{"compound": "free-standing GeO2(001) (α-PbO2-type parent phase, Pbcn, No. 60, thickness of 6 cation layers)", "system": "2 H2O adsorbed per side per 46 Å², (2×1) surface unit cell, indices of the 4.3 × 5.3 × 4.8 Å bulk cell", "method": "r2SCAN on r2SCAN+rVV10 geometries", "remark": "not checked against measurements", "energy above the bulk rutile polymorph (P42/mnm) plus free H2O at 0 K [meV per cation]": 214.8, "parent-crystal energy referenced to the bulk P42/mnm rutile phase [meV per cation]": 108.8}